* bare Cu(111) surface, ordered monolayer of the thiol C8H18S (R-SH → RS* + ½ H2, R = octyl), 3.64 molecules per nm², 1 per cell: rev-vdW-DF2 (remark: not checked against measurements; without the metal adatoms that real thiolates bind) reaction energy per molecule (from the uncoated surface and the gas, negative if favourable) -1.74 eV, reaction energy per area (from the uncoated surface and the gas, negative if favourable) -6.3 eV/nm²
* adsorbate-free α-Al2O3(0001), ordered monolayer of the thiol C12H26S (R-SH → RS* + H*, R = dodecyl, H* on a surface anion), 3.41 molecules per nm², 2 per cell: optB88-vdW on rev-vdW-DF2 geometries (remark: not checked against measurements) reaction energy per molecule (from the uncoated surface and the gas, negative if favourable) -2.81 eV